Calculated properties

## Zn2Cd3MgO6 (P3m1, No. 156), neutral O vacancy (site 4 of 6), supercell of 36 atoms
DFT-r2SCAN results
mean outward displacement of first-shell atoms from the defect site: -0.101 Å
maximum host-atom displacement Δr_max: 0.518 Å

## Ge3Si3N8 (P-6), neutral N vacancy (next to 2 Ge and 1 Si), 28-atom cell
DFT-PBEsol results
mean outward displacement of first-shell atoms from the defect site: 0.127 Å
maximum host-atom displacement Δr_max: 0.795 Å